Calculated properties

Calculations on Sc2TaNbO8 (P2, monoclinic) (+4.5% shear strain between [010] and [100]) with DFT-LDA yield a calculated energy band gap of 3.6 eV. With GW (G₀W₀@PBEsol), we obtain for In3AlO6 (R3) a calculated energy band gap of 3.2 eV. With GGA-PBE, we obtain for Ge13Si3 (Cm, monoclinic) (-0.5% uniaxial strain along [010]) (remark: doubtful: the gap is so narrow that the bands may be crossed or inverted) a calculated energy band gap of 0.1 eV. With WC, we obtain for Ca2TiSiO6 (Fm-3m, cubic) a calculated energy band gap of 2.5 eV.